When CaSrSTe (R3m) is calculated with rVV10, the hole effective mass (harmonic mean over directions) is 0.409 m0.
We ran GGA-PBEsol on BaSrB2S5 (P1, triclinic) and found that its hole effective mass (harmonic mean over directions) is 0.994 m0, its G_VRH is 8.49 GPa, its E_VRH is 22.34 GPa, its highest Γ-point phonon frequency of the simulation cell is 919.4 1/cm, its ΔH_mix relative to Sr2B2S5 (P1) and Ba2B2S5 (P1) is 15.45 meV/atom and its Poisson's ratio ν_H in the Hill approximation is 0.315.